{"formula": "V_O + H near the interface of a-HfO2 on a-SiO2", "case": "5.5 Å from interface 1 on the amorphous HfO2 side", "xc": "hybrid DFT (HSE06)", "remark": "one site in one model; a metastable level; the passivant doesn't stay bonded at the defect; this method missed its lab check", "(+3/+2) charge transition level above the VBM of amorphous HfO2 [eV]": 4.00, "(+2/+1) charge transition level above the VBM of amorphous HfO2 [eV]": 1.87}